We ran r2SCAN on polar orthorhombic (Pca21) ZrO2 with In on 6.25% of the cation sites and Nb on 6.25% of the cation sites (stress-free, one quasi-random Zr28In2Nb2O64 cell) (remark: not checked against measurements) and found that its unit-cell dimension a is 5.288 Å, its unit-cell dimension along the b axis is 5.063 Å and its lattice constant c is 5.096 Å. When a 5-atom Ir cluster on Ru(0001) (lowest flat-lying form) is calculated with r²SCAN+rVV10, the d_min(Ir-Ir) in the cluster is 2.58 Å, the d_min(Ru_surf) is 2.48 Å, the cluster net charge from Bader analysis is -1.08 e, the net spin magnetisation of the cluster by Hirshfeld partitioning is 1.3 Bohr magnetons and the binding energy of the cluster to the surface, relative to the free cluster in the same frozen geometry (positive if bound) is 17.39 eV.